First-principles data

Compound; System; Functional; Remark; Result
Hf at the coincidence interface of Cu(111) with Ta-terminated WC-type TaN(0001); one solute atom per 0.66 nm², matched at 4:3 surface cells, rotated by 30°, TaN strained by -0.6% and -0.6%; r²SCAN; "not checked against measurements; an idealized interface, with no sites tried inside the TaN"; E_seg at the most favorable segregation site, relative to a substitutional site in bulk Cu (negative if bound) -0.16 eV
Ni at the Σ17 (410)[001] symmetric tilt grain boundary in fcc Cu; substituting for Cu 3.2 Å from the boundary plane, one solute atom per 0.79 nm²; r²SCAN; this method missed its lab check; energy change on moving the solute from a substitutional site in bulk Cu to the segregation site 0.00 eV
bromine segregated at the Cu(111)∥Ru(0001) coincidence interface; solute on the most compressed Cu site, 1 solute per 0.72 nm², 13:12 surface-cell match, 16.1° rotation, Ru strained -2.7% and -2.7%; r²SCAN; "not checked against measurements; an idealized interface, with no sites tried inside the Ru"; energy change on moving the solute from a substitutional site in bulk Cu to the segregation site 0.10 eV
ruthenium segregated at the Cu(111)∥W(110) coincidence interface; solute coverage 1 atom per 1.11 nm², 10:8 coincidence cell, 5.3° rotation, W strained -0.3% and -2.3%; RPBE; "not checked against measurements; an idealized interface, with no sites tried inside the W"; E_seg at the most favorable segregation site, relative to a substitutional site in bulk Cu (negative if bound) -1.00 eV
Ir at the Cu(111)/TiN(111) coincidence interface with N-terminated TiN; one solute per 0.66 nm² of interface, lattice-matched at 4:3 surface cells with a 30° twist, mismatch strain of -2.4% and -2.4% taken up by TiN; r²SCAN; "not checked against measurements; an idealized interface, with no sites tried inside the TiN"; E_seg at the most favorable segregation site, relative to a substitutional site in bulk Cu (negative if bound) 0.02 eV
Ta at the coincidence interface of Cu(111) with Ta-terminated trigonal Ta2N(0001); one solute per 0.72 nm² of interface, lattice-matched at 13:9 surface cells with a 13.9° twist, mismatch strain of -1.2% and -1.2% taken up by Ta2N; r²SCAN; "not checked against measurements; an idealized interface, with no sites tried inside the Ta2N"; E_seg at the most favorable segregation site, relative to a substitutional site in bulk Cu (negative if bound) -0.71 eV
Zn at the Cu/SiO2 coincidence phase boundary, (111) plane of Cu against the O-terminated (0001) plane of α-quartz SiO2; one solute per 0.66 nm² of interface, lattice-matched at 4:1 surface cells with a 0° twist, mismatch strain of 2.8% and 2.8% taken up by SiO2; r²SCAN; "not checked against measurements; an idealized interface, with no sites tried inside the SiO2"; E_seg at the most favorable segregation site, relative to a substitutional site in bulk Cu (negative if bound) -0.42 eV
P at the CSL interface of Cu(111) with two graphene layers; solute density one per 0.66 nm², 12:13 coincidence cell, 16.1° rotation, graphene strained by -1.5% and -1.5%; rev-vdW-DF2; "not checked against measurements; an idealized interface, with no sites tried inside the graphene"; E_seg at the most favorable segregation site, relative to a substitutional site in bulk Cu (negative if bound) -0.82 eV